First-principles data

Q: What does r2SCAN+rVV10 give for a free-standing (101) film of 8 cation layers cut from polar orthorhombic (Pca21) ZrO2 (polar axis c, at +3% biaxial strain, with 1 × (OH⁻ added on the positive face and H⁺ added on the negative face) per 39 Å² cell) (remark: not checked against measurements)?
A: The specific surface energy (mean of both faces, relative to the equally strained crystal and free H2O at 0 K) is 1.38 J m-2, the energy relative to the bulk monoclinic (P21/c) phase without strain and free H2O at 0 K is 521.4 meV per cation, the excess energy of the equally strained parent bulk over the zero-strain bulk monoclinic polymorph (P21/c) is 97.3 meV per cation and the adsorption energy ΔE$_{ads}$ of H$_{2}$O on the bare slab, normalized per pair of surface charges added (negative if stabilizing) is -2.421 eV.